Simulation summary

When a (001)-oriented surface of Hf3GeO8 (No. 121) is calculated with r²SCAN+rVV10, the surface energy per unit area is 1.64 J m⁻².
We ran r2SCAN on a (0001)-oriented surface of Fe5Co4Ge (No. 166) and found that its surface energy per unit area is 2.22 J m⁻².
We ran r2SCAN on a (110)-oriented surface of CsBeAsO4 (No. 33) and found that its surface energy per unit area is 0.38 J m⁻².
We ran r2SCAN on a (121)-oriented surface of Ca2AuSi2 (No. 71) and found that its surface energy per unit area is 0.74 J m⁻².
When a (041)-oriented surface of BaCu5As3 (No. 63) is calculated with r2SCAN, the surface energy per unit area is 0.76 J m⁻².
We ran r2SCAN on the (20-23) surface of Nb2Co3Ga (P63/mmc) and found that its surface energy per unit area is 2.58 J m⁻².
When the (210) surface of NbRhSn (F-43m) is calculated with r2SCAN, the surface energy per unit area is 2.11 J m⁻².
We ran r2SCAN on the (301) surface of MnNi3Ga (Immm) and found that its surface energy per unit area is 2.15 J m⁻².
We ran r²SCAN+rVV10 on a (110)-oriented surface of Ag2HgTeBr2 (No. 36) (remark: perhaps lowered by a distortion) and found that its surface energy per unit area is 0.24 J m⁻².
We ran r²SCAN+rVV10 on a (103)-oriented surface of ZrTaP (No. 62) and found that its surface energy per unit area is 2.61 J m⁻².
When a (01-12)-oriented surface of Ca5Y3S8 (No. 166) is calculated with r²SCAN+rVV10, the surface energy per unit area is 0.73 J m⁻².
We ran r²SCAN+rVV10 on a (20-1)-oriented surface of LiAuSe2 (No. 12) and found that its surface energy per unit area is 0.41 J m⁻².
When a (131)-oriented surface of Ti6ON5 (No. 12) is calculated with r2SCAN, the surface energy per unit area is 1.46 J m⁻².
When a (111)-oriented surface of Th3B2N3 (No. 65) is calculated with r²SCAN+rVV10, the surface energy per unit area is 1.68 J m⁻².
When a (10-11)-oriented surface of CaMg2As2 (No. 164) is calculated with r2SCAN, the surface energy per unit area is 0.60 J m⁻².
We ran r2SCAN on a (0001)-oriented surface of BaGdPd2P2 (No. 194) and found that its surface energy per unit area is 0.97 J m⁻².